At the r²SCAN level, BIn$_{2}$Pd$_{6}$ [P4/mmm] shows an ε″ (interband, 3 eV) of 8.3 and an ε″ (interband, 5 eV) of 6.5.

According to r²SCAN, Ag$_{2}$AlCa$_{2}$ [C2/m] has an ε″ (interband, 0.5 eV) of 94, an ε″ (interband, 0.75 eV) of 53, an ε″ (interband, 1 eV) of 33, an ε″ (interband, 1.25 eV) of 25, an ε″ (interband, 1.5 eV) of 19 and an ε″ (interband, 2 eV) of 11.